DFT results

CuTaGe (Pnma), V_Ge⁰, simulation box of 24 atoms by r2SCAN+SOC => DOS within ~0.4 eV of E_F 0.338 states/eV per atom
Sc3Ga2N5, (001) film, about 8 Å thick ({110} on the underlying cubic axes) by HSE => conduction band minimum below the vacuum level 2.36 eV
Si₂SSe₃ (Cm), Sb_Si, with 8.33% antimony by LDA => total magnetization of the cell 1 Bohr magnetons, highest spin magnetic moment among all atomic sites 0.264 Bohr magnetons
Mn8CN (Fm-3m) by r²SCAN => calculated energy band gap 0.00 eV
PdAuSn6Sb2, (100) film, about 12 Å thick (on the ordered crystal's own axes), with In for the outermost Sn by GGA-PBEsol (remark: doubtful: the cells may differ in a second way, such as a distortion that only some of them made, so their differences needn't come from the stated change) => DOS within ~0.2 eV of E_F 0.404 states/eV per atom
InAuLa (Pnma) by HSE (remark: doubtful: it includes the strain energy of another functional's geometry) => formation energy -0.81 eV per atom
Ga₂TeS (Cm) by r²SCAN => calculated energy band gap 0.96 eV
(100)-oriented AlWO₄ surface (Cmmm), 9.5-Å-thick slab by GGA-PBEsol => E_vac − E_F 7.12 eV
(100)-oriented Sc₄CS₃ surface (I4/mmm), 12.6-Å-thick slab by r2SCAN+D3(BJ) => E_vac − E_F 2.75 eV
tetragonal barium yttrium tantalate by MACE-MPA-0 (machine-learned potential) => average volume per atom 15.6 Å³/atom
GaAl3N3Sb (P3m1), sheet, 2 layers by rVV10 (remark: doubtful) => DOS within ~0.2 eV of E_F 0.203 states/eV per atom
Cd₄Se₃Te (P-4m2), Cl_Se (site 2 of 2), 1-in-12 replacement by r²SCAN => lattice parameter a 4.446 angstrom, c-axis lattice parameter 12.44 angstrom, average nearest-neighbor distance at the 4-coordinate dopant site 2.822 angstrom, relative change in mean atomic volume 1.288 %
AlIn₃PSb₃ (Pmm2), Pᵢ⁰, simulation box of 32 atoms by HSE => calculated largest E_g near the Fermi energy 0.504 eV, calculated energy gap between occupied and unoccupied states 0.504 eV, total magnetization of the cell 1 Bohr magnetons, highest spin magnetic moment among all atomic sites 0.222 Bohr magnetons
AlGaSSe₂ (Cc) by GGA-PBEsol => average volume per atom 23.6 Å³/atom
Sr2PdAl (R3m) by GGA-PBEsol => DOS within ~0.4 eV of E_F 0.863 states/eV per atom
(001)-oriented NiLa₂S surface (Cmcm), 4.1-Å-thick slab by PBEsol+DMFT => max. long-lived d moment (PM state) 0.045 Bohr magnetons, max. d-shell μ_inst 1.024 Bohr magnetons, quasiparticle mass enhancement factor m*/m_b 1.092